First-principles data

- zero-bias junction of FE Hf0.5Zr0.5O2(001) (Pca2_1) with Ta-terminated TaN(111) on both sides, 8 cation planes thick, ordered alloy, rock-salt TaN strained to fit the film, abrupt single-domain model, polarization counted from cubic fluorite, with 1/2 N added for each outermost cation at its top interface, polarized away from the top interface, at the interface that the polarization points away from: r²SCAN+rVV10 (remark: not checked against measurements; an electrode reconstructed) z(outermost O) − z(outermost cations) in the film (z pointing outward) 1.67 Å